* polar o-HfO$_{2}$ co-doped on the cation sublattice with Al (12.5%) and W (6.25%), no applied stress, one SQS realization with cell contents Hf$_{26}$Al$_{4}$W$_{2}$O$_{64}$: HSE06 on r2SCAN+rVV10 geometries (remark: not checked against measurements) theoretical band gap (counting any defect levels) 3.75 eV
* 4H-SiC, (As$_{\mathrm{Si}}$ + Va$_{\mathrm{Si}}$) complex, hk configuration on the Si sublattice, M = 3 μB (q = 0) and 2 μB (q = -1), metastable geometry in the -1 charge state: r2SCAN meta-GGA (remark: the same atoms are lower as another defect; the spin is unsure; such barriers missed their lab check, and real ones can be far lower) Marcus capture barrier (electron capture at charge 0) 0.64 eV, classical capture barrier from the configuration-coordinate curves (hole capture at charge -1) 1.56 eV, Marcus capture barrier (hole capture at charge -1) 1.52 eV
* defect complex of N_O and H near the interface of amorphous Al$_{2}$O$_{3}$ on amorphous InGa$_{3}$Zn$_{2}$O$_{8}$, 0.2 Å into the a-InGa$_{3}$Zn$_{2}$O$_{8}$ from interface 1: HSE06 hybrid DFT (remark: one site in one model; the passivant doesn't stay bonded at the defect; its depth differs with its charge; this method missed its lab check) isotropic N-14 hyperfine coupling of the atom with the most spin (charge state +1) 28.5 MHz
* bare Re(0001) substrate, ordered monolayer of the phosphonic acid C10H6F17O3P (R-PO(OH)2 → RPO3H* + ½ H2, R = 1H,1H,2H,2H-perfluorodecyl), coverage 2.54 molecules nm⁻², 1 per surface cell: rev-vdW-DF2 (remark: this kind of calculation missed its lab check; such changes were mostly too negative) change in work function on coating -0.46 eV